## Ta2NiP (P21/m)
DFT-r2SCAN results
stiffness matrix element C46: -18.2 GPa

## Mg3PdAl3Ge2 (P-62m)
DFT-r2SCAN results
stiffness matrix element C11: 150 GPa
stiffness matrix element C12: 55.0 GPa
stiffness matrix element C13: 51.8 GPa
stiffness matrix element C33: 141 GPa
stiffness matrix element C44: 44.6 GPa